| formula | symmetry | system | method | result |
|---|---|---|---|---|
| GaV3O9 | C2/c | element: O | an NMR calculation (GIPAW in PBEsol, calibrated on measured shifts) | mean shift of ¹⁷O 605 ppm |
| MgZnO2 | Pmc21 | element: O | an NMR calculation (GIPAW in r²SCAN-L, calibrated on measured shifts) | mean shift of ¹⁷O -5 ppm |
| PbTi2SnO6 | Amm2 | element: O | GIPAW in r²SCAN-L, on the structure from r²SCAN | mean shift of ¹⁷O 499 ppm; largest span of ¹⁷O's shielding 881 ppm |